Formula; Space group; Theory; D_calc [g cm⁻³]; Cohesive energy [eV atom⁻¹]
Sr2Zr7O16; P-1; r²SCAN; 5.60; 7.18